Relaxed structures from a DFT study of interstitial H near the interface of Si3N4 on Si(111)

They can include metastable forms and reference structures, such as a clean host or a free molecule. Learned potentials proposed many of the starting structures, and made any amorphous part.

A periodic cell (H51N166Si344, charge -1), relaxed in HSE06:
561
Lattice="11.5491 13.3358 0 -11.5491 13.3358 0 -0.9832 0.6514 26.3475" pbc="T T T"
Si -4.111 6.5 0.45
Si -4.111 19.83 0.442
Si 1.614 3.389 0.501
Si -0.401 6.679 0.457
Si 3.615 6.917 0.548
Si 1.617 16.72 0.498
Si -0.401 20.018 0.461
Si 1.783 10.177 0.643
Si 3.616 20.26 0.564
Si 1.781 23.522 0.649
Si -5.857 10.204 0.712
Si 5.69 10.198 0.705
Si -0.321 13.646 0.731
Si 11.225 13.652 0.741
Si -6.258 16.932 0.704
Si 5.286 16.933 0.704
Si -8.057 13.525 0.801
Si 3.495 13.519 0.773
Si -2.224 10.233 0.926
Si -2.228 23.569 0.924
Si -2.205 3.386 1.005
Si -2.196 16.72 0.992
Si 7.491 13.519 1.147
Si 1.648 5.687 1.182
Si -4.053 13.519 1.152
Si 1.648 19.022 1.182
Si -0.229 8.994 1.252
Si -0.23 22.334 1.252
Si -4.069 8.848 1.391
Si 7.48 8.844 1.385
Si -7.864 9.104 1.448
Si 3.687 9.095 1.441
Si -9.974 12.396 1.506
Si 1.579 12.392 1.49
Si 5.472 12.398 1.543
Si -6.1 19.098 1.518
Si 5.45 19.098 1.523
Si -2.216 5.667 1.592
Si -6.075 12.402 1.552
Si -8.055 15.727 1.58
Si 3.494 15.718 1.57
Si -4.277 15.812 1.608
Si 7.265 15.811 1.611
Si -2.215 18.999 1.587
Si -0.221 2.416 1.724
Si -0.218 15.746 1.717
Si -2.109 12.419 1.803
Si 9.435 12.42 1.8
Si 1.673 5.696 3.665
Si -0.222 9.017 3.711
Si 1.673 19.03 3.665
Si -0.221 22.354 3.71
Si -4.097 8.985 3.793
Si 7.452 8.983 3.787
Si 3.638 9.056 3.805
Si 3.638 22.397 3.811
Si -2.194 5.72 3.93
Si -9.917 12.4 3.873
Si -6.058 12.414 3.891
Si 1.633 12.398 3.862
Si 5.488 12.412 3.885
Si -7.988 15.734 3.921
Si 3.56 15.729 3.915
Si -4.156 15.76 3.944
Si 7.388 15.76 3.947
Si -6.034 19.09 3.882
Si -2.193 19.054 3.924
Si 5.514 19.091 3.887
Si -0.241 2.389 4.031
Si -0.242 15.722 4.026
Si -2.119 12.393 4.083
Si 9.428 12.394 4.08
Si 1.696 7.91 4.534
Si 1.697 21.246 4.532
Si 3.571 4.63 4.635
Si -2.146 7.957 4.622
Si -7.972 11.278 4.615
Si -4.122 11.252 4.604
Si 3.575 11.274 4.608
Si 7.426 11.25 4.598
Si 3.571 17.962 4.633
Si -2.145 21.291 4.616
Si -0.228 4.638 4.654
Si -6.023 7.963 4.678
Si 5.527 7.961 4.673
Si -0.212 11.211 4.686
Si -9.873 14.6 4.749
Si -6.058 14.63 4.712
Si 1.674 14.597 4.744
Si 5.488 14.626 4.711
Si 9.334 14.645 4.75
Si -4.126 17.969 4.709
Si -0.228 17.971 4.652
Si 7.421 17.969 4.713
Si -0.214 24.547 4.687
Si -2.214 14.644 4.751
Si 1.693 7.916 6.929
Si 1.693 21.252 6.927
Si -0.256 4.618 7.019
Si -2.171 7.949 6.986
Si -6.035 7.968 7.032
Si 5.515 7.962 7.027
Si -7.958 11.284 6.959
Si -4.138 11.286 6.978
Si -0.235 11.276 7.026
Si 3.589 11.28 6.953
Si 7.411 11.283 6.972
Si -7.961 17.947 7.02
Si 3.587 17.945 7.021
Si -0.256 17.952 7.018
Si -2.169 21.284 6.981
Si -0.234 24.612 7.024
Si -4.11 4.626 7.055
Si -9.871 14.616 7.093
Si -6.037 14.632 7.06
Si -2.213 14.626 7.099
Si 1.676 14.614 7.089
Si 5.51 14.629 7.06
Si 9.337 14.626 7.096
Si -4.105 17.961 7.051
Si 1.69 10.149 7.719
Si -2.198 10.183 7.716
Si -2.196 23.518 7.71
Si 1.691 23.485 7.717
Si -0.235 6.836 7.76
Si 3.605 6.818 7.804
Si -4.114 6.852 7.792
Si -6.051 10.198 7.81
Si 5.498 10.192 7.799
Si -11.811 13.52 7.84
Si -7.938 13.48 7.807
Si -0.263 13.52 7.843
Si 3.608 13.476 7.799
Si -4.11 20.185 7.788
Si -0.233 20.17 7.758
Si 3.605 20.155 7.803
Si -2.192 3.508 7.86
Si 1.656 3.521 7.851
Si -4.144 13.497 7.872
Si 7.406 13.495 7.865
Si -2.189 16.843 7.866
Si -6.015 16.859 7.856
Si 1.655 16.854 7.851
Si 5.53 16.855 7.862
Si -2.204 10.189 10.038
Si 1.685 10.184 10.042
Si -2.199 23.524 10.031
Si 1.689 23.523 10.039
Si -4.139 6.84 10.141
Si -0.236 6.825 10.107
Si -7.921 13.481 10.141
Si 3.625 13.47 10.133
Si -4.135 20.171 10.136
Si -0.234 20.161 10.105
Si -2.209 3.486 10.235
Si 1.644 3.528 10.227
Si 3.626 6.789 10.173
Si -6.058 10.208 10.177
Si 5.492 10.193 10.162
Si -11.806 13.559 10.209
Si -0.26 13.559 10.214
Si -2.207 16.821 10.245
Si -5.977 16.863 10.238
Si 1.642 16.862 10.229
Si 5.564 16.854 10.25
Si 3.623 20.132 10.172
Si -4.156 13.494 10.267
Si 7.397 13.489 10.259
Si -0.258 9.085 10.716
Si -0.252 22.422 10.712
Si -7.992 9.036 10.842
Si 3.555 9.028 10.837
Si -4.108 9.077 10.843
Si -7.93 15.719 10.831
Si 3.608 15.702 10.836
Si -4.101 22.408 10.828
Si -2.199 5.747 10.867
Si -9.857 12.401 10.876
Si -2.181 12.378 10.887
Si 1.688 12.401 10.877
Si 9.373 12.376 10.88
Si -2.193 19.083 10.87
Si 1.68 5.763 11.013
Si 1.682 19.1 11.012
Si -0.284 2.45 11.111
Si -6.082 12.384 11.138
Si 5.47 12.368 11.111
Si -0.28 15.786 11.124
Si -5.995 19.07 11.116
Si 5.546 19.069 11.111
Si -4.108 15.695 11.169
Si 7.445 15.69 11.163
Si -0.292 9.091 13.003
Si -0.286 22.428 13
Si 3.461 9.051 13.149
Si -7.938 15.714 13.124
Si 3.599 15.699 13.134
Si -4.156 22.426 13.143
Si -2.206 5.812 13.186
Si -4.162 9.101 13.161
Si -2.182 12.358 13.209
Si 9.374 12.354 13.202
Si -9.888 12.466 13.21
Si 1.657 12.461 13.213
Si -2.202 19.147 13.19
Si 3.469 22.403 13.156
Si 1.766 5.811 13.4
Si 1.771 19.155 13.401
Si -0.302 2.575 13.541
Si 5.39 12.326 13.546
Si -6.162 12.368 13.588
Si 7.467 15.646 13.641
Si -4.102 15.653 13.647
Si -0.306 15.916 13.563
Si -5.969 19.079 13.57
Si 5.588 19.084 13.559
Si -2.196 8.054 13.876
Si -0.214 11.265 13.889
Si -2.188 21.389 13.869
Si -0.206 24.6 13.887
Si -6.123 8.11 14.005
Si 5.431 8.11 13.992
Si -4.116 11.27 14.022
Si 7.443 11.256 14.003
Si -9.865 14.73 13.987
Si 1.661 14.712 14.032
Si 1.513 8.068 14.072
Si -7.924 17.819 14.115
Si 3.64 17.826 14.092
Si 1.523 21.416 14.075
Si -0.264 5.037 14.19
Si -8.165 11.144 14.181
Si 3.376 11.129 14.166
Si -0.257 18.383 14.202
Si -3.922 4.66 14.338
Si -2.03 14.414 14.3
Si 9.534 14.407 14.295
Si 5.316 14.557 14.337
Si -3.908 17.989 14.344
Si -6.261 14.609 14.401
H -3.914 11.065 15.487
H 7.63 11.062 15.472
N -1.882 8.22 15.592
N -6.167 8.729 15.622
N 5.422 8.815 15.576
N 0.132 11.234 15.625
N -1.873 21.561 15.586
N 0.134 24.562 15.623
N -9.544 14.848 15.659
N 1.957 14.79 15.738
N 3.531 17.218 15.693
N -7.987 17.274 15.742
N -0.566 5.871 15.795
N 1.018 8.439 15.786
N -8.555 10.466 15.816
N 2.985 10.464 15.805
H -4.363 15.387 15.813
H 7.084 15.482 15.796
N -0.535 19.215 15.817
N 1.032 21.782 15.792
N -1.721 13.596 15.858
N 9.839 13.582 15.852
N -3.467 4.803 16.031
H -2.185 9.113 15.968
N -3.406 18.094 16.026
H -2.172 22.457 15.956
H 6.237 8.579 16.134
N 4.781 14.571 16.066
N -6.768 14.678 16.116
H -7.069 19.595 16.097
H -5.396 8.413 16.204
Si -0.434 7.608 16.306
Si 1.311 10.112 16.312
H -9.983 14.2 16.306
Si 3.345 15.58 16.309
Si -0.424 20.96 16.306
Si 1.322 23.46 16.321
H 1.527 14.126 16.384
Si -8.255 15.686 16.442
Si -1.839 5.005 16.624
Si -7.253 9.592 16.636
Si 4.299 9.594 16.611
H -0.297 3.195 16.681
Si -0.608 12.404 16.663
H -0.231 16.529 16.697
Si -1.798 18.332 16.652
Si -0.58 25.745 16.665
N -1.281 3.383 16.83
N -4.281 15.499 16.821
N 7.153 15.581 16.805
N -1.202 16.73 16.895
Si -7.252 18.35 16.915
Si -2.811 13.402 17.204
Si 8.76 13.358 17.194
N -4.521 13.01 17.289
N 7.037 13.009 17.27
Si -4.363 17.203 17.262
Si 7.102 17.273 17.262
Si 4.027 17.728 17.284
Si -5.609 14.514 17.399
Si 5.943 14.485 17.377
H 3.161 7.67 17.487
H -3.376 7.856 17.534
N 5.631 17.948 17.508
H 3.23 20.973 17.51
H -3.355 21.221 17.528
H 3.513 12.414 17.578
H -8.016 12.524 17.647
N -5.848 17.787 17.557
H 2.204 4.825 17.72
N -6.33 10.572 17.698
N 5.217 10.571 17.681
N -1.904 11.919 17.658
N -10.881 13.049 17.712
N 0.639 13.048 17.731
H 1.997 18.766 17.68
N -1.881 25.244 17.662
N 3.67 8.506 17.759
N 3.661 21.847 17.792
N 3.263 16.208 17.892
N 2.958 5.437 18.012
N -0.715 8.151 18.038
N 0.987 10.393 18.015
Si 6.61 11.504 18.044
N -8.709 15.911 18.008
N 2.937 18.861 18.044
N -0.704 21.502 18.036
N 0.985 23.754 18.023
N -1.965 5.804 18.147
Si -4.939 11.512 18.06
H -11.037 13.984 18.07
H 0.285 13.864 18.223
N -1.962 19.151 18.158
Si -1.911 2.715 18.269
Si -1.841 16.033 18.313
Si -2.276 7.426 18.39
N 9.368 14.379 18.423
Si -2.266 20.776 18.39
N -3.702 10.358 18.535
N 7.848 10.358 18.527
N 3.214 12.144 18.508
N -8.326 12.159 18.54
N -2.117 14.361 18.455
N -3.38 3.612 18.638
Si 1.547 11.926 18.705
Si -9.992 11.954 18.715
N -3.311 16.925 18.651
H -1.375 5.396 18.863
Si 0.084 9.328 19.031
N -6.407 14.79 19.011
N 5.13 14.761 19.016
H -1.527 18.702 18.954
Si 0.09 22.683 19.034
H 0.232 3.366 19.104
Si -2.308 11.216 19.131
Si -2.307 24.549 19.134
Si 4.448 11.144 19.177
Si -7.095 11.159 19.193
H 0.185 16.844 19.214
Si -7.11 8.384 19.3
Si 4.436 8.365 19.273
N -0.612 2.904 19.409
N -5.42 8.109 19.376
Si -7.874 15.872 19.405
N -5.419 21.436 19.359
N -5.664 12.068 19.509
N 5.882 12.057 19.489
H 7.325 14.408 19.548
Si 3.767 15.888 19.454
N -0.549 16.2 19.473
H -4.191 14.433 19.552
Si 3.103 5.515 19.705
Si -4.201 9.247 19.678
Si -4.204 22.576 19.668
Si 3.083 18.912 19.752
Si 8.691 14.002 19.937
H 1.639 15.086 19.929
N -3.073 7.771 19.989
N -1.203 10.152 19.997
Si -2.841 13.999 19.951
H -9.897 15.046 19.999
N -3.074 21.107 19.984
N -1.207 23.488 20.002
N 3.703 7.094 20.089
N 3.707 20.463 20.147
Si -3.756 4.17 20.174
Si -5.986 13.602 20.167
Si 5.583 13.577 20.171
Si -3.74 17.495 20.172
N -4.939 5.409 20.297
N 1.184 8.974 20.339
N -7.423 9.809 20.271
N 4.124 9.792 20.252
N -2.952 12.322 20.316
N 8.59 12.324 20.309
N -7.493 17.456 20.285
N 4.068 17.494 20.274
N -4.931 18.729 20.285
N 1.184 22.337 20.35
N 1.509 11.946 20.44
N 1.541 6.065 20.523
Si -4.717 7.009 20.473
N -10.049 11.97 20.454
N 2.449 15.31 20.5
N 1.535 19.44 20.546
Si -4.721 20.331 20.458
N -9.098 15.266 20.585
Si 2.208 7.646 20.795
H -2.466 7.874 20.807
Si 2.204 21.026 20.83
H -2.473 21.214 20.806
N -2.271 4.509 20.943
N -2.244 17.847 20.936
Si -1.166 3.159 20.976
Si -1.161 16.475 21.032
N 9.175 15.15 21.148
N -4.343 9.924 21.215
N 7.202 9.919 21.206
N -2.357 15.136 21.175
N -4.752 16.562 21.229
N 6.773 16.565 21.228
Si -6.046 17.711 21.202
Si 5.512 17.742 21.224
N 4.371 12.95 21.267
N -7.182 12.971 21.28
Si 1.363 10.459 21.357
Si 1.362 23.824 21.369
Si -8.784 12.52 21.63
Si 2.768 12.492 21.617
N -4.975 13.986 21.567
N 6.571 13.985 21.57
Si -3.81 11.542 21.704
Si 7.736 11.535 21.7
N 0.307 3.897 21.791
Si -1.337 10.094 21.773
N 0.354 17.246 21.805
Si -1.336 23.431 21.777
Si 0.666 5.55 21.887
Si 0.677 18.906 21.916
Si -7.782 9.647 22.033
Si 3.765 9.62 22.015
Si -3.927 15.284 21.971
Si 7.618 15.293 21.969
N -5.015 7.347 22.147
N -5.017 20.672 22.133
Si 2.084 15.287 22.212
N 2.731 8.226 22.348
N -8.808 10.932 22.334
N 2.742 10.91 22.325
Si -9.454 15.258 22.261
N 2.723 21.597 22.378
Si -2.109 5.022 22.529
N -0.835 6.197 22.515
Si -4.946 8.97 22.543
N 0.15 10.421 22.507
Si -2.104 18.366 22.523
N -0.828 19.536 22.531
Si -4.947 22.294 22.533
N 0.146 23.766 22.516
N -2.428 11.157 22.594
Si -6.054 13.138 22.572
Si 5.491 13.13 22.569
N -2.434 24.491 22.591
N -1.936 8.688 22.75
N -9.114 13.638 22.837
N 2.432 13.664 22.769
N -1.936 22.025 22.751
N -6.341 18.29 22.866
N 5.198 18.311 22.874
N 5.077 9.533 23.05
N -5.015 11.883 22.999
N 6.528 11.876 22.993
H 2.601 5.461 23.094
N -6.47 9.546 23.064
H 2.614 18.828 23.123
N -10.935 15.248 23.219
N 0.613 15.25 23.198
N -3.484 5.503 23.324
N 1.682 5.86 23.275
N -8.201 16.002 23.3
N 3.342 16.017 23.257
N -3.475 18.841 23.318
N 1.693 19.224 23.297
N -1.595 3.618 23.437
Si -5.08 6.104 23.388
N -1.585 16.938 23.401
Si -5.082 19.424 23.374
Si 0.099 3.514 23.496
Si 0.113 16.854 23.499
Si -1.063 7.465 23.641
N -3.726 15.232 23.672
N 7.817 15.237 23.669
Si -1.063 20.809 23.652
Si 1.973 7.521 23.752
Si -2.642 9.912 23.779
Si 1.973 20.884 23.776
Si -2.649 23.246 23.778
N -6.562 13.892 24.035
N 4.971 13.896 24.016
Si 3.306 14.401 24.029
Si -7.132 17.17 24.012
Si 4.404 17.179 24.006
N 0.43 8.195 24.122
N -4.26 9.528 24.075
Si 5.941 10.638 24.053
Si -5.599 10.65 24.064
Si -8.23 14.392 24.071
N 0.424 21.545 24.14
N -4.266 22.856 24.066
Si 0.189 9.929 24.164
Si 0.181 23.279 24.173
Si -2.422 2.667 24.601
Si -5.173 14.855 24.57
Si 6.365 14.856 24.559
Si -2.415 15.998 24.586
H 3.898 7.965 24.945
N -1.378 10.15 24.901
H -9.56 11.235 24.946
Si 0.599 15.041 24.904
Si -10.947 15.053 24.924
N -5.926 16.311 24.899
N 5.605 16.31 24.886
N -1.389 23.492 24.904
Si -3.187 5.695 25.003
H 2.021 11.178 24.953
Si -3.185 19.034 24.998
H 3.896 21.337 24.965
N -1.859 6.866 25.128
N -4.807 19.776 25.145
N -1.861 20.207 25.132
N 0.639 3.491 25.176
N -4.807 6.447 25.154
N 2.961 7.638 25.153
H -6.584 12.248 25.216
H 4.953 12.238 25.206
N 0.643 16.818 25.17
H -5.237 16.987 25.224
H 6.291 16.983 25.222
N 2.965 20.992 25.172
N 1.127 10.818 25.258
H -1.413 11.078 25.302
H -8.156 18.897 25.317
H 3.389 18.903 25.319
N 1.117 24.171 25.264
H -1.43 24.421 25.303
N -1.192 1.474 25.369
N -6.471 11.247 25.382
N 5.066 11.237 25.37
N -9.38 14.327 25.42
N 2.17 14.321 25.386
N -1.186 14.803 25.356
N -7.648 18.025 25.395
N 3.887 18.025 25.393
N -3.016 4.032 25.608
H -3.871 13.314 25.619
H 7.676 13.323 25.611
N -2.993 17.369 25.593
H -3.398 11.271 25.837
H 8.143 11.271 25.836
N -4.451 14.101 25.876
N 7.08 14.099 25.866
